underdense amorphous InGaZnO4 of density 5.53 g/cm³, In atom (bonded to 5 O; 3.67 Å from the defect) at interstitial H (charge -1; as H on metal; nearest metals In at 1.9 Å, In at 2.0 Å, In at 3.6 Å, In at 3.7 Å and In at 3.7 Å) by r2SCAN (remark: such values missed their lab check, which had only other elements; a learned potential made the glass; usually not the lowest form at this charge) → QCC C_Q for In-115 -138 MHz, asymmetry η_Q of the quadrupole coupling tensor 0.87